Task: estimate the a collision-limit estimate on CCSD(T)//PBE0-D3(BJ) result for the gas-phase reaction TaF4(OtBu) → TaF3(OtBu) + F (remark: not checked against measurements).
Answer: log10 k_∞ (s⁻¹), upper bound, 200 °C -47.2, log10 k_∞ (s⁻¹), upper bound, 300 °C -35.8 and log10 k_∞ (s⁻¹), upper bound, 400 °C -27.8

Task: estimate the a collision-limit estimate on ωB97M-V//PBE0-D3(BJ) result for the gas-phase reaction Co(hfac)3 → Co(hfac)2 + hfac (hfac: hexafluoroacetylacetonato) (remark: not checked against measurements; the functionals disagree widely).
Answer: log10 k_∞ (s⁻¹), upper bound, 200 °C 2.5, log10 k_∞ (s⁻¹), upper bound, 300 °C 6.2 and log10 k_∞ (s⁻¹), upper bound, 400 °C 8.8

Task: estimate the a collision-limit estimate on ωB97M(2)//PBE0-D3(BJ) result for the gas-phase reaction InMe2(NEt2) → InMe2 + NEt2 (remark: not checked against measurements).
Answer: log10 k_∞ (s⁻¹), upper bound, 200 °C -9.8, log10 k_∞ (s⁻¹), upper bound, 300 °C -4.6 and log10 k_∞ (s⁻¹), upper bound, 400 °C -1.0

Task: estimate the a collision-limit estimate on PBE0-D3(BJ) result for the gas-phase reaction OsCp2 → OsCp + Cp (remark: not checked against measurements).
Answer: log10 k_∞ (s⁻¹), upper bound, 200 °C -48.8, log10 k_∞ (s⁻¹), upper bound, 300 °C -36.5 and log10 k_∞ (s⁻¹), upper bound, 400 °C -27.8